Simulation summary

TiPd2Zn [I4/mmm, no. 139]; DFT-r2SCAN; E_f: -0.64 eV per atom
ordered Cs0.75Na0.25Te(010) surface [Immm, no. 71], 9.7 Å film; DFT-PBEsol; γ_surf: 0.32 J/m^2
yttrium sulfide(010) surface [Pnma, no. 62], 5.7 Å film; DFT-r2SCAN; valence band maximum below the vacuum level: 5.92 eV
HfSnS2Te2 [P3m1, no. 156], neutral Sn-on-Hf antisite (Sn_Hf), 24-atom cell, from the pure elements; rVV10; defect formation energy: 2.99 eV
LaYNi4Sn2 [P-6m2], (11-20) surface, 8.7 Å film; DFT-PBEsol; γ_surf: 1.38 J/m^2
K2HfTaO6 [Fm-3m], neutral Hf vacancy, 40-atom cell; DFT-r2SCAN; avg. 1NN radial relaxation around the defect (+ outward, − inward): 0.076 angstrom; maximum host-atom displacement: 0.159 angstrom
V4AlSe8 [F-43m], neutral Al interstitial, 26-atom cell; DFT-r2SCAN (remark: doubtful); maximum host-atom displacement: 0.284 angstrom
2H-tungsten ditelluride [P63/mmc, no. 194]; rVV10; bulk modulus B0: 41 GPa
K2Cu2Si3C [I4mm]; rVV10 (remark: doubtful: it includes the strain energy of another functional's geometry); E_f: 0.58 eV per atom
FeAlF6 [P-31c, no. 163], neutral native Al interstitial (Al_i), 48-atom cell, from the pure elements; DFT-PBEsol; defect formation energy: -4.41 eV
ordered ZnGeTe0.75Se0.25 [P3m1, no. 156]; DFT-HSE06; theoretical band gap: 0.00 eV
NbWMo2Se8 [Imm2, no. 44]; rVV10 (remark: doubtful: the cell's symmetry or starting geometry may have kept it from a lower structure); density of states N(E) averaged over approximately EF ± 0.4 eV: 0.315 states/eV per atom
Nb3Te [Pm-3n], As substituting for Nb, 2.08% As; DFT-PBEsol; density of states N(E) averaged over approximately EF ± 0.4 eV: 0.546 states/eV per atom
Y2IrRh [P4/mmm, no. 123], Au substituting for Rh (Au_Rh), 1 in 8; DFT-HSE06; density of states N(E) averaged over approximately EF ± 0.4 eV: 0.360 states/eV per atom
FeRh2Sn(100) surface [I4/mmm, no. 139], 6.1 Å film; DFT-r2SCAN; magnetization M: 1.02 μB/atom
RhPtGe(110) surface [F-43m, no. 216], 6.1 Å film; DFT-r2SCAN; mean nearest-neighbour (NN) spacing: 2.450 angstrom; geometric slab thickness excluding atomic radii: 4.208 angstrom; minimum interatomic distance: 2.403 angstrom
NbIr [P21/m, no. 11]; DFT-PBEsol; minimum interatomic distance: 2.635 angstrom
ordered PbSnSe0.5Te1.5 [Cm, no. 8]; DFT-PBEsol; lattice constant a: 7.696 angstrom; length of lattice vector b: 4.440 angstrom; lattice constant c: 14.73 angstrom; ρ_calc: 7.461 g cm⁻³; mean nearest-neighbour (NN) spacing: 3.087 angstrom; Te–neighbour distance averaged over the 6 closest atoms: 3.176 angstrom
ZrPtSi2(001) surface [Cmcm, no. 63], 9.8 Å film; HISS (remark: doubtful: it includes the strain energy of another functional's geometry); γ_surf: 1.76 J/m^2
CsMg2Zn2As3 [Pmmm, no. 47], neutral native As interstitial (As_i), 32-atom cell, from the pure elements; DFT-PBEsol; defect formation energy: 1.57 eV
NbW6Mo [P4/mmm, no. 123]; DFT-PBEsol; density of states N(E) averaged over approximately EF ± 0.4 eV: 0.435 states/eV per atom
Sc4Pt2CuZn [R-3m], (11-20) surface, 6.9 Å film; DFT-PBEsol; density of states N(E) averaged over approximately EF ± 0.2 eV: 0.827 states/eV per atom
Pb3S2Se(100) surface [Immm, no. 71], 8.4 Å film; HISS (remark: doubtful: it includes the strain energy of another functional's geometry); γ_surf: 0.24 J/m^2
Cs2AuAs [Cmcm, no. 63]; DD-RSH-CAM; theoretical widest DOS gap near the Fermi level EF: 1.753 eV; theoretical ε(lowest unoccupied) − ε(highest occupied): 1.753 eV
potassium dichloroiodate(11-20) surface [P63/mmc, no. 194], 7.5 Å film; DFT-r2SCAN; mean nearest-neighbour (NN) spacing: 2.701 angstrom; geometric slab thickness excluding atomic radii: 4.882 angstrom; minimum interatomic distance: 2.564 angstrom
beta′-MoO3 [P21/c]; WC; theoretical widest DOS gap near the Fermi level EF: 1.527 eV; theoretical ε(lowest unoccupied) − ε(highest occupied): 1.527 eV; vs expt.: MoO3 (Pnma): band gap = 2.9 eV (direct)
KCr3S5 [C2/m], neutral Cr vacancy (site 4 of 4), 36-atom cell; ωB97X (remark: not the ground state; doubtful: a reported test of magnetic order or of stability may not show what is said of it); largest atomic spin magnetic moment: 3.019 μ_B
ordered La2FeAl0.5Ga0.5C [I4/mmm, no. 139]; rMS-RPBEl; density of states N(E) averaged over approximately EF ± 0.4 eV: 0.669 states/eV per atom; spin polarization near the Fermi level: 1.32 %; largest atomic spin magnetic moment: 1.393 μ_B
BeZnS2 [Pna21], Al substituting for Zn, 1 in 8; DFT-PBEsol; substitution energy: 1.58 eV
Rh2ZnGe(110) surface [Fm-3m, no. 225], 10.6 Å film; DFT-PBEsol; density of states N(E) averaged over approximately EF ± 0.2 eV: 0.381 states/eV per atom
TiZn6(0001) surface [R-3m, no. 166], 20.7 Å film; BEEF-vdW; workfunction: 4.12 eV
CdZn2S2Te [Imm2, no. 44], Br substituting for Te (Br_Te), 1 in 5; MS-B86bl (remark: doubtful: a missing or small moment may come from starting with too little spin, or none); theoretical widest DOS gap near the Fermi level EF: 0.960 eV; theoretical ε(lowest unoccupied) − ε(highest occupied): 0.000 eV